We ran HSE06 on r2SCAN geometries on heavily doped InSb (F-43m) with 3.12% substitution of Sb by S ([S] = 4.5×10²⁰ cm⁻³) (neutral dopants in a periodic supercell, lattice constants fixed at the undoped r2SCAN+rVV10 values, without SOC) (remark: not checked against measurements) and found that its E(lowest split CBM level, doped) − E_CBM(undoped) is -0.243 eV, its CB-edge spectral weight in the lowest split level is 85 %, its doping-induced shift of the second-lowest level of the split conduction band edge is 0.519 eV and its spectral weight of the second-lowest level of the split conduction band edge is 11 %.
We ran r2SCAN on r2SCAN+rVV10 geometries on HfS₂, P-3m1 phase, with 4.17% of Hf replaced by V (6.2 × 10^20 cm^-3) (layered bulk, neutral dopants in a periodic supercell, undoped r2SCAN+rVV10 lattice parameters, without SOC) (remark: not checked against measurements) and found that its energy shift upon doping of the lowest majority-spin level of the split conduction band minimum is 0.054 eV, its majority-spin spectral weight of the lowest CBM sublevel is 72 %, its doping-induced shift of the second-lowest sublevel of the split conduction band edge (majority spin) is 0.230 eV and its majority-spin spectral weight of the second-lowest split conduction-band-edge level is 9 %.
When indium-doped diamond (Fd-3m, 3.12% of C sites substituted, 5.5×10²¹ cm⁻³) (neutral dopants on a regular lattice, r2SCAN cell of the dopant-free crystal, SOC off) is calculated with r²SCAN (remark: not checked against measurements; its carriers are neither clearly free nor bound), the E(lowest split CBM level, doped) − E_CBM(undoped) is 0.183 eV, the CB-edge spectral weight in the lowest split level is 75 %, the doping-induced shift of the second-lowest level of the split conduction band edge is 1.157 eV and the spectral weight of the second-lowest level of the split conduction band edge is 9 %.
When Ta-doped Zn₂SnO₄ (P₄₁₂₂), 12.5% Ta_Zn, 3.1×10²¹ cm⁻³ (periodically repeated neutral dopants, site with 6 O neighbors and point symmetry 1, r2SCAN lattice constants of the pristine host, no SOC) is calculated with r²SCAN (remark: not checked against measurements; its carriers are neither clearly free nor bound; the conduction band edge is ill-defined), the energy shift upon doping of the lowest majority-spin level of the split conduction band minimum is -1.063 eV, the majority-spin spectral weight of the lowest CBM sublevel is 50 %, the doping-induced shift of the second-lowest sublevel of the split conduction band edge (majority spin) is 0.846 eV and the majority-spin spectral weight of the second-lowest split conduction-band-edge level is 35 %.
We ran TASK on r2SCAN geometries on 4H-SiC (P63mc) at a substitutional Se doping level of 7.6×10²⁰/cm³ (1.56% of C lattice sites) (neutral periodic dopants at a hexagonal site (4 Si neighbours), undoped r2SCAN lattice, m site symmetry, no spin-orbit) (remark: not checked against measurements; another form is close in energy, and other methods may prefer it) and found that its E(lowest split CBM level, doped) − E_CBM(undoped) is -1.082 eV, its CB-edge spectral weight in the lowest split level is 13 %, its doping-induced shift of the second-lowest level of the split conduction band edge is -0.063 eV, its spectral weight of the second-lowest level of the split conduction band edge is 16 %, its ΔE on doping (3rd-lowest sublevel of the split CB edge) is -0.012 eV and its spectral weight of the third-lowest level of the split bottom of the conduction band is 63 %.
When heavily oxygen-doped AlP (F-43m, 1.5×10²¹ dopant atoms/cm³ on 6.25% of the phosphorus sites) (neutral impurities periodically arranged on sites of 3m symmetry, undoped crystal's r2SCAN cell dimensions, no spin-orbit interaction) is calculated with HSE06 on r2SCAN geometries (remark: not checked against measurements), the energy shift upon doping of the lowest majority-spin level of the split conduction band minimum is -1.192 eV, the majority-spin spectral weight of the lowest CBM sublevel is 10 %, the doping-induced shift of the second-lowest sublevel of the split conduction band edge (majority spin) is 0.023 eV, the majority-spin spectral weight of the second-lowest split conduction-band-edge level is 65 %, the majority-spin ΔECB of the third-lowest split conduction band edge level on doping is 0.493 eV and the majority-spin weight of the third-lowest level split from the CBM is 19 %.
We ran TASK on r2SCAN geometries on tantalum-doped rutile GeO₂ (P42/mnm), 4.17% Ge-site substitution, 1.5×10²¹ cm⁻³ (neutral dopants on a regular lattice, r2SCAN cell of the dopant-free crystal, SOC off) (remark: not checked against measurements) and found that its energy shift upon doping of the lowest majority-spin level of the split conduction band minimum is -0.013 eV, its majority-spin spectral weight of the lowest CBM sublevel is 7 %, its doping-induced shift of the second-lowest sublevel of the split conduction band edge (majority spin) is 0.188 eV and its majority-spin spectral weight of the second-lowest split conduction-band-edge level is 87 %.
We ran HSE06 on r2SCAN geometries on β-Ga2O3 (C2/m) with Re on 4.17% of the Ga sites (1.6×10²¹ cm⁻³) (periodic array of neutral dopants, site beside 6 O, at the undoped r2SCAN lattice, site symmetry m, no spin-orbit coupling) (remark: not checked against measurements) and found that its doping-induced shift of the lowest level of the split conduction band edge (minority spin) is -0.214 eV, its spectral weight of the lowest minority-spin CBM-derived level is 13 %, its doping-induced shift of the second-lowest level of the split conduction band edge (minority spin) is 0.147 eV and its minority-spin spectral weight of the second-lowest level of the split conduction band edge is 85 %.
When 4H-SiC (P63mc) with O on 6.25% of the Si sites (3.0×10²¹ cm⁻³) (periodic array of neutral dopants, site beside 4 C (quasi-cubic), at the undoped r2SCAN lattice, site symmetry m, no spin-orbit coupling) is calculated with HSE06 on r2SCAN geometries (remark: not checked against measurements; the structure may be peculiar to so small a cell; another form is close in energy, and other methods may prefer it), the E(lowest split CBM level, doped) − E_CBM(undoped) is 0.025 eV, the CB-edge spectral weight in the lowest split level is 24 %, the doping-induced shift of the second-lowest level of the split conduction band edge is 0.262 eV, the spectral weight of the second-lowest level of the split conduction band edge is 26 %, the ΔE on doping (3rd-lowest sublevel of the split CB edge) is 0.425 eV and the spectral weight of the third-lowest level of the split bottom of the conduction band is 17 %.